cubic Cu [Fm$\bar{3}$m, #225], pair of substitutional fluorine atoms on the Cu sublattice, 108-site supercell by RPBE on rescaled r²SCAN geometries (remark: not checked against measurements; the two sharing one site, which wasn't tried, may be lower; only an order of magnitude, with no vibrational entropy) -> log10 of the equilibrium pairing constant (the pairs' concentration over the product of the lone atoms', all per host atom, in dilute solution at 100 °C) 5.0, log10 of the equilibrium pairing constant (the pairs' concentration over the product of the lone atoms', all per host atom, in dilute solution at 400 °C) 2.2